{"formula": "TaN(001)/a-Al2O3/TaN(001) stack with 4.8 extra O atoms per nm²", "case": "Ta atom (bonded to 5 N at 2.06 to 2.32 Å and 1 F at 2.21 Å; bonded to the added F; in the electrode's outer plane) at F on O's site (2.1 Å into the amorphous Al2O3 from the electrode's outer plane) in a stack", "xc": "r2SCAN ΔSCF", "remark": "atoms' shifts narrowly missed their lab check; one small model of the interface; the stack has a lower, rebuilt form", "difference of the Ta 4f binding energy from that of gaseous TaF5 (the solid's counted from the Fermi level, and the gas's from the vacuum level) [eV]": -11.31, "core-level Ta 4f binding-energy shift (relative to the mean line inside the electrode without the defect) [eV]": 0.43}